Computed values

LAK on r2SCAN geometries run on non-crystalline In–Ga–Zn oxide with [In]:[Ga]:[Zn] = 3:1:1, O atom (bonded to 2 In, 1 Ga and 1 Zn; 2.37 Å from the defect) at interstitial H (charge +1; as a hydroxyl; nearest metals In at 2.5 Å, In at 2.8 Å, In at 2.9 Å, In at 3.1 Å and In at 3.1 Å) (remark: such values missed their lab check; a learned potential made the glass; the sign means little, as η is near 1) finished: quadrupole coupling C_Q of ¹⁷O = -2.53 MHz
r2SCAN-D4//ωB97X-D3(BJ) run on the gas-phase dissociative electron attachment e⁻ + IrOBr4 → IrOBr3 + Br⁻ (remark: not checked against measurements) finished: thermochemical threshold energy at 0 K = -2.07 eV
RPBE//rev-vdW-DF2 run on adsorbed Co atom on the Si-terminated CoSi2(111) surface precovered with 8.1 O atoms/nm², 1.12 nm² cell (remark: the same calculation in rev-vdW-DF2 missed its lab check on clean surfaces; the surface itself rearranges; the layer rearranges into a lower form than its reference; the layer has a lower arrangement that the search missed; the search may have missed a lower arrangement of the layer; may include a further rebuilding of the surface) finished: formation energy (against Co(s)) = -0.85 eV, change in adsorption energy from the clean surface (positive if weaker) = -0.47 eV
rev-vdW-DF2 run on adsorbed CH2CHCHCCH2 on Mo(111) finished: shortest bond from adsorbate C to surface Mo = 2.22 Å, longest C-C bond length within the adsorbate = 1.48 Å
ωB97X-D3(BJ) run on reactant complex of the gas-phase oxygen transfer Ru(PhEt) + N2O → RuO(PhEt) + N2, triplet; PhEt: ethylbenzene finished: N-O distance (bond that the reaction breaks) = 1.35 Å, N-O Mayer bond order (bond that the reaction breaks) = 1.07, Ru-O distance (bond that the reaction forms) = 2.07 Å, Ru-O Mayer bond order (bond that the reaction forms) = 0.49
RPBE//rev-vdW-DF2 run on adsorbed N(CH3)2 on the Al/Ni-terminated (110) surface of NiAl, 0.94 nm² cell (remark: not checked against measurements; the surface itself rearranges; at best metastable in rev-vdW-DF2) finished: mean formation energy per adsorbate (6.4 per nm², against CH4(g), NH3(g) and H2(g)) = 3.66 eV
HSE06-D3(BJ)//r2SCAN+rVV10 run on amorphous MoO3 with 4.1 OH/nm² (model of the native oxide on Mo), reaction O-H* + RuO4 → O* and (RuO4·H)*, 1.46 nm² cell (remark: r2SCAN+rVV10 missed its lab check on barriers; a lower path may exist; one patch of a glass that a learned potential made) finished: activation barrier (from the adsorbed state) = 1.04 eV, transition-state energy (relative to the separated reactants) = 0.62 eV
ωB97X-D3(BJ) run on gaseous WS3⁺, doublet, cation of: tungsten trisulfide finished: harmonic wavenumber (mode 1 of 6 in ascending order) = 89 cm-1, harmonic wavenumber (mode 2 of 6 in ascending order) = 95 cm-1, harmonic wavenumber (mode 3 of 6 in ascending order) = 180 cm-1, harmonic wavenumber (mode 4 of 6 in ascending order) = 400 cm-1, harmonic wavenumber (mode 5 of 6 in ascending order) = 409 cm-1, harmonic wavenumber (mode 6 of 6 in ascending order) = 590 cm-1
HISS run on substitutional nitrogen impurity (N_O) in amorphous In-Ga-Zn-O of composition In:Ga:Zn = 3:2:1, at an O site originally bonded to Ga at 1.97 Å, In at 2.12 Å, In at 2.19 Å, In at 2.22 Å (remark: a learned potential made the glass; not checked against measurements, and a related check on crystals missed; one site in one model) finished: transition level below conduction band (+1/-1) = 1.25 eV, transition level above valence band (+1/-1) = 2.11 eV
transition-state theory on optB88-vdW//r2SCAN+rVV10 run on amorphous Si3N4 with 4.3×10¹⁴ cm⁻² NH2 and 4.3×10¹⁴ cm⁻² NH, reaction [C5H7O2]* + HfCl4 → Cl* + [C5H7O2]HfCl3 at a full inhibitor layer of acetylacetone (enol) (bound by Hacac + NH2* → C5H7O2* + NH3; 3.4 per nm²), less one molecule per cell,, 1.16 nm² cell, gas at 10 Pa (remark: not checked against measurements; an unconfirmed saddle; its edge-sharing tetrahedra may be unusually reactive; one patch of a glass that a learned potential made; the slab has a lower form; with estimated vibrations) finished: log10 of the rate constant of the reaction from the adsorbed state in s⁻¹ (250 °C) = -6.0
ωB97M-V/SMD//B3LYP-D4 run on the intermediate in the aqueous cleavage of the Si-O bond of Si(OH)2-O in the ring Si(OH)2O(Si(OH)2O)2 (a cluster model of strained SiO2) by OH⁻, 3 further explicit waters, etchant at 1 mol/L, associative path; at this point: adduct finished: Si-O Wiberg bond order (bond to the leaving group) = 0.53, intrinsic atomic orbital charge on the central Si = 1.87 e, intrinsic atomic orbital charge on the leaving O = -1.04 e
optB88-vdW//rev-vdW-DF2 run on the reaction Ru(EtCp)(dmpd)* → Ru(cyclo[C(CHCH3)CHCHCHCH])(dmpd)* + H* on Ru(0001) precovered with 7.5 NH per nm², 1.59 nm² cell, dmpd: 2,4-dimethylpentadienyl (remark: the same calculation in rev-vdW-DF2 missed its lab check on clean surfaces' barriers; any barrier to entering the layer is left out) finished: energy of the transition state relative to the gas-phase reactant = -0.09 eV